First-principles data

formula & system & method & remark & ionization potential [eV] \\
\hline
WSTe & sheet & r2SCAN & doubtful & 4.42 \\
CrSCl & sheet, two layers, turned 180°, Cl over Cr & r²SCAN+rVV10+SOC & doubtful & 6.99 \\
CaTlSCl & sheet, two layers, parallel, Tl over Cl & HSE12s & doubtful & 7.63 \\
Pb2Bi2S5 & sheet, two layers, turned 180°, S over a deeper S & r²SCAN+rVV10 & - & 6.29 \\
Po2Bi2S & sheet, two layers, parallel, Po over S & MS0 & - & 4.76 \\
ZnSnO3 & sheet, two layers, parallel, O over Zn & HSE12s & doubtful & 6.19 \\
Te2Se & sheet, two layers, parallel, Te over Se & mTASK & doubtful & 5.63 \\
SnHgSe2 & sheet, two layers, parallel, Se over Se & r²SCAN+rVV10 & doubtful & 4.35 \\
Te2As2S & sheet & v2-sregTM & - & 4.95 \\
Sb2SSe2 & sheet, two layers, turned 180°, Se over Se & HSE06+D3 & - & 5.61 \\
BSe & sheet, two layers, turned 180°, Se over a hollow & mBEEF & - & 5.87 \\
Ga2TeSe & sheet, two layers, turned 180°, Se over Te & r²SCAN+D3(BJ) & doubtful & 4.97 \\
Sc2Se3 & sheet, two layers, parallel, Se over Se & rev-vdW-DF2 & - & 6.39 \\
HfSSe & sheet & PBEsol & - & 5.94 \\
SiS2 & sheet, two layers, turned 180°, S over a deeper S & PBEsol+D3(BJ) & - & 6.26 \\
NiO2 & sheet, two layers, turned 180°, O over O & HISS & - & 10.49 \\
ordered GeSe0.5Te0.5 & sheet & HSEsol & doubtful & 4.27 \\
NbS2H & sheet & r²SCAN+rVV10 & - & 6.92 \\
CdBr2 & sheet, two layers, parallel, Br over a deeper Br & rev-vdW-DF2 & - & 7.35 \\
ordered InSe0.5S0.5 & sheet, two layers, parallel, S over In & r²SCAN+rVV10 & doubtful & 5.98 \\
PbAt2 & sheet, two layers, parallel, At over Pb & r²SCAN+rVV10 & - & 6.00 \\
GaSe & sheet, two layers, turned 180°, Se over a deeper Se & rev-vdW-DF2 & - & 5.65 \\
ZrSeHI & sheet & LDA & doubtful & 4.53 \\
SiP & sheet, two layers, turned 180°, P over Si & r2SCAN & - & 5.76 \\